Simulation summary

formula, case, theory, remark, energy of the transition state relative to the neutral dangling bond alone and NH3 in the gas [eV], energy of the final state relative to the neutral dangling bond alone and NH3 in the gas [eV]
trivalent Ge center back-bonded to two Ge atoms and one O atom near the Ge(001)/SiO2 interface, "0.6 Å into the Ge from interface 1, total charge 0, reaction: Ge• + NH3 → Ge-NH2 + H", LC-ωPBE, "one path at one site in one model; the bonds that change differ from those named; the released atom ends up bonded, not free; not checked against measurements", 1.82, 1.37